Calculated properties

Crystal, Space group, Theory, Remark, Formation energy [eV per atom]
SnGe2SeTe2, "Immm, no. 71", DFT (PBEsol), -, -0.19
PdSe, Fm-3m, r2SCAN+rVV10, -, -0.27
Mg2SnSe4, "Cmc21, no. 36", MACE-MPA-0 (machine-learned potential), -, -0.79
ordered Ge0.2Si0.8C, "P3m1, no. 156", hybrid DFT (HSE06), doubtful: it includes the strain energy of another functional's geometry, -0.17
ordered PbCd0.5Hg0.5Se2, "I-42m, no. 121", PET-OMAD-S (machine-learned potential), -, -0.30
Zn3STe2, "P3m1, no. 156", PET-OMAD-S (machine-learned potential), -, -0.48
Sn3TiSSe7, "Cm, no. 8", rVV10, -, -0.50
BaLi4Sb2, R-3m, DFT (PBEsol), -, -0.79
HfCoPdIn, "P-43m, no. 215", DFT (PBEsol), -, -0.50
Ti7W6, "R-3m, no. 166", rVV10, doubtful: it includes the strain energy of another functional's geometry, 0.10
ScTeCl, "Pmmn, no. 59", r2SCAN+D3(BJ), -, -1.87
Mn5Ge, "P-62m, no. 189", OFR2, doubtful: it includes the strain energy of another functional's geometry, 0.04